DFT results

Task: estimate the r2SCAN+rVV10 result for HfPd5 (space group C2/m).
Answer: E_form -0.58 eV/atom

Q: What does r2SCANh give for ZrHf2N4 (space group Cmcm)?
A: The E_form is -1.88 eV/atom.

Q: What does r2SCAN meta-GGA give for ScMg7Ag24F48 (space group P-1)?
A: The E_form is -2.04 eV/atom.

Task: estimate the r2SCAN meta-GGA result for Nb7Zr21C28N (space group P1) (without spin polarization).
Answer: E_form -0.89 eV/atom

Q: What does r2SCAN meta-GGA give for Ti7MgLa10O30 (space group P3)?
A: The E_form is -3.62 eV/atom.

Task: estimate the r2SCAN meta-GGA result for Ir2Nd5 (space group C2/c).
Answer: E_form -0.58 eV/atom

Task: estimate the r2SCAN meta-GGA result for BaAl2O7B2 (space group R32).
Answer: E_form -3.07 eV/atom

Task: estimate the r2SCAN meta-GGA result for Sn2CoFe (space group P2/m).
Answer: E_form 0.07 eV/atom

Task: estimate the HSE06 hybrid DFT result for GeSi7 (space group R3m).
Answer: E_form 0.01 eV/atom

Task: estimate the r2SCAN meta-GGA result for KP3O8 (space group Pnma).
Answer: E_form -2.25 eV/atom

Task: estimate the r2SCAN+rVV10 result for BaGdAgTe3 (space group Cmcm).
Answer: E_form -1.48 eV/atom

Task: estimate the r2SCAN meta-GGA result for Rh3Ru2 (space group C2/m).
Answer: E_form 0.04 eV/atom